DFT results

Au₄Ag₅Sn₃ in P3m1; MACE-MPA-0 (machine-learned potential); elastic constant C11 77.84 GPa; elastic constant C12 63.16 GPa; elastic constant C13 52.89 GPa; elastic constant C33 110.0 GPa; elastic constant C44 3.37 GPa
Au₂NiAg in F4̄3m; DFT-PBE (remark: doubtful: the cell is unstable against strain in DFT); elastic constant C11 117.1 GPa; elastic constant C12 142.4 GPa; elastic constant C44 58.42 GPa